Calculated properties

Task: estimate the LDA result for trigonal Al4TeSeS2 (space group P3m1).
Answer: elastic constant C33 35.09 GPa, elastic constant C44 9.67 GPa and Poisson's ratio (Hill) 0.246

Q: What does r2SCAN give for D019 Ti3Ga (-1.5% [11-20] uniaxial strain) (remark: without LO-TO splitting)?
A: The ω_max(Γ) is 300 cm^-1.

Q: What does PBEsol give for orthorhombic TaW2 (space group Fmmm)?
A: The density of states within about 0.2 eV of the Fermi energy is 0.441 states/eV per atom and the average Fermi velocity is 7.976 10⁵ m/s.

Q: What does PBEsol give for orthorhombic Li2CdSnS4 (space group Pmn2_1)?
A: The average electron effective mass is 0.26 m0.

Q: What does vdW-DF give for Y2FeCo3B4 (space group C222)?
A: The density of states within about 0.2 eV of the Fermi energy is 0.443 states/eV per atom.

Task: estimate the SevenNet-l3i5 (machine-learned potential) result for orthorhombic ScCuOTe (space group Pmm2).
Answer: frequency of the lowest Γ-point optical mode (negative values denote imaginary frequencies) 57.51 cm^-1

Task: estimate the PBE result for tetragonal Co3Ni3Cd2C2 (space group P4mm).
Answer: unit-cell edge length a 3.848 Å, lattice parameter c 7.693 Å, density ρ 8.773 g cm⁻³ and mean NN distance 2.072 Å

Q: What does PBE give for trigonal Na3Li3Bi2 (space group P3m1)?
A: The theoretical minimum vertical band gap is 0.151 eV.

Task: estimate the PBE result for trigonal InAlN2 (space group P3m1) (+2% (11-20) biaxial strain, out-of-plane dimension fixed).
Answer: total energy per atom referenced to zero strain 11.72 meV per atom and ⟨σ_∥⟩ (tension positive) 6.718 GPa

Task: estimate the vdW-DF2 result for monoclinic Sc8P3I3 (space group C2/m) (-0.5% [001] uniaxial strain).
Answer: density of states within about 0.4 eV of the Fermi energy 0.842 states/eV per atom

As measured, CuI (F-43m) has a formation enthalpy of -67.8 kJ/mol, or -0.351 eV/atom (298.15 K).
Q: What does PET-OMat-S (machine-learned potential) give for wurtzite CuI (space group P63mc) (remark: doubtful: it includes the strain energy of another functional's geometry)?
A: The E_f is -0.24 eV/atom.

Task: estimate the r2SCAN+D3(BJ) result for orthorhombic Na2S3 (space group Cmc2_1) (remark: doubtful).
Answer: hole conductivity effective mass (directional harmonic mean) 1.576 m0

Q: What does MS2 give for orthorhombic Nb2CSi (space group Pmmn)?
A: The density of states within about 0.2 eV of the Fermi energy is 0.519 states/eV per atom.

Q: What does PBE give for trigonal TaWN2 (space group P3m1) (+4.5% (0001) biaxial strain)?
A: The density of states within about 0.2 eV of the Fermi energy is 0.618 states/eV per atom, the average Fermi velocity is 3.350 10⁵ m/s, the total energy per atom referenced to zero strain is 35.90 meV per atom and the ⟨σ_∥⟩ (tension positive) is 9.529 GPa.

Task: estimate the HSE06 result for SnPbSTe (space group R3m).
Answer: theoretical minimum vertical band gap 0.386 eV

Task: estimate the optB88-vdW result for orthorhombic AlB3N3P (space group Imm2) (at 4.5 GPa).
Answer: theoretical E_gap 1.07 eV